crystal, symmetry, method, computed band-gap energy [eV]
Sr2NiI6, C2/m, LDA, 0.00